Calculated properties

Compound  Space group  Theory  Heat of formation [eV atom⁻¹]
BaSr2SnS4  Cm  r2SCAN+rVV10  -1.97
BeCo2Si  Fm-3m, No. 225  r2SCAN meta-GGA  -0.49